Compound	Space group	System	Method	Remark	Result
Li7BiO6	R3	in the Li7NbO6 lattice	DFT-PBEsol	doubtful	hole conductivity effective mass (directional harmonic mean) 3.051 m₀
Ag2CdGeS2Se2	Fmm2	-	DFT-r2SCAN	doubtful	hole conductivity effective mass (directional harmonic mean) 0.262 m₀
Au3Cu7	C2/m	uniaxial [100] strain of +1.2%	r2SCAN+SOC	-	density of states N(E) averaged over approximately E_F ± 0.2 eV 0.278 states/eV per atom
ScGaCl6	C2	-	GW (G0W0 from HSE06)	-	calculated direct gap E_g,dir 6.595 eV; median optical excitation energy 12.32 eV
BaAu2Al2	C2/m	under 0.5 GPa	DFT-r2SCAN	-	mean atomic volume 23 Å³/atom
ordered Cu2GeSe1.5S1.5	Pm	-	DFT-PBEsol	-	density of states N(E) averaged over approximately E_F ± 0.4 eV 0.605 states/eV per atom; energy measured from that of the Pmm2 ordering with an unlike-pair fraction of 56% 120.6 meV/atom
RuCoNi	P3m1	-	PBEsol+SOC	-	net magnetization 0.7 μB per atom
Au3BiSe4	I-42m	-	PET-OMat-S (machine-learned potential)	without LO-TO splitting	highest-frequency Γ mode without LO–TO splitting 161 cm⁻¹
CaPb2Te3	Immm	+1% uniaxial strain along [010]	PET-OMat-S (machine-learned potential)	-	strain energy 0.962 meV/atom; longitudinal stress in uniaxial tension (+) or compression (−) 0.866 GPa
GaBPAs	Pmm2	-	M06-HF	-	calculated direct gap E_g,dir 5.309 eV
ordered Cd0.8Zn0.2O	R3m	-	AK13	-	strong-absorption onset (α = 10 μm⁻¹) 2.576 eV; R(589 nm) 12.15 %; n(589 nm) 1.977; extinction coefficient at 589 nm 0.372; n(193 nm) 1.718; extinction coefficient at 193 nm 0.533
IrPb2	Fm-3m	-	sX-LDA	-	density of states N(E) averaged over approximately E_F ± 0.2 eV 0.341 states/eV per atom; mean carrier speed at the Fermi energy 9.610 10⁵ m/s